Simulation summary

Gallium replacing zinc (GaZn) in zinc blende ZnPo (1-in-16 replacement) was studied in r²SCAN (remark: doubtful: the k-mesh, or the interpolation on it, may be too coarse), where its mean distance from the doped site to its 4 nearest neighbours equals 2.780 Å.